First-principles data

r2SCAN+rVV10//rev-vdW-DF2 run on loss of one H atom from adsorbed CH3CHC to the Ru(10-15) surface, leaving CH2CHC* and H* (remark: the same calculation in rev-vdW-DF2 missed its lab check) finished: activation barrier from the adsorbed reactant = 0.08 eV